Computed values

Calculations on orthorhombic TiSnS2Se2(110) surface (Imm2) (10.2 Å slab) with DFT (PBEsol) yield a surface formation energy of 0.28 J/m2.

With SOGGA, we obtain for monoclinic Ca2Zn3Al(010) surface (Cm) (4.5 Å slab) (remark: doubtful: it includes the strain energy of another functional's geometry) a surface formation energy of 1.05 J/m2.

Calculations on monoclinic Ag2Al(001) surface (C2/c) (6.9 Å slab) with EAM (force field) yield a surface formation energy of 0.96 J/m2.

With PET-OMat-S (machine-learned potential), we obtain for the (001) surface of Rh4Pt (I4/m) (7.6 Å film) a surface formation energy of 2.33 J/m2.

Calculations on rhombohedral BaIr2PdGa4(11-20) surface (R-3m) (4.3 Å slab) with HSE06 hybrid DFT (remark: doubtful: it includes the strain energy of another functional's geometry) yield a surface formation energy of 1.03 J/m2.

With PET-OMAD-S (machine-learned potential), we obtain for the (001) surface of PdCu2 (I4/mmm) (4.5 Å film) a surface formation energy of 1.94 J/m2.

Calculations on orthorhombic ZnTa2O6(100) surface (Imm2) (11.3 Å slab) with DFT (PBEsol) yield a surface formation energy of 1.03 J/m2.

Calculations on monoclinic Hf2NbWC4(010) surface (C2/m) (4.7 Å slab) with DFT (PBEsol) yield a surface formation energy of 3.52 J/m2.

Calculations on tetragonal Ti3Ru(110) surface (P4/mmm) (4.3 Å slab) with HSE06 hybrid DFT (remark: doubtful: it includes the strain energy of another functional's geometry) yield a surface formation energy of 2.05 J/m2.

With r2SCAN meta-GGA, we obtain for orthorhombic Cd2HgSSe2(010) surface (Cmc21) (7.4 Å slab) a surface formation energy of 0.27 J/m2.

Calculations on orthorhombic Ca2Al3(100) surface (Fdd2) (10.1 Å slab) with PET-MAD-S 1.6 (machine-learned potential) yield a surface formation energy of 0.92 J/m2.

With HSE06 hybrid DFT, we obtain for tetragonal KAgSe(100) surface (P4/nmm) (4.4 Å slab) a surface formation energy of 0.29 J/m2.

With HISS, we obtain for the (010) surface of TiSiO4 (P21/c) (8.8 Å film) (remark: doubtful: it includes the strain energy of another functional's geometry) a surface formation energy of 0.96 J/m2.

Calculations on orthorhombic HfW2TiO8(100) surface (Imm2) (10.1 Å slab) with r2SCAN meta-GGA yield a surface formation energy of 1.00 J/m2.

With DFT (PBEsol), we obtain for hexagonal FrSnAs(10-10) surface (P63mc) (3.7 Å slab) a surface formation energy of 0.38 J/m2.

Calculations on tetragonal Rb2N3I(100) surface (P4/mbm) (15.5 Å slab) with r2SCAN+D3(BJ) (remark: doubtful: it includes the strain energy of another functional's geometry) yield a surface formation energy of 0.25 J/m2.